Simulation summary

r2SCAN+U shifted to the HSE06 gap predicts that FeAlO₃ [R-3, #148] has an onset of direct absorption at 1 per μm of 3.70 eV, a theoretical onset above band gap of 0.22 eV, an onset of direct absorption at 10 per μm of 4.09 eV, a direct absorption at 589 nm of 0.00 per μm and an efficiency of an ideal solar cell 0.5 μm thick by direct absorption of 0.7 %.
DFT-r2SCAN predicts that Ga₂OsO₆ [P4₂/mnm, #136] has a states at Fermi level with spin-orbit coupling of 0.19 per eV per atom.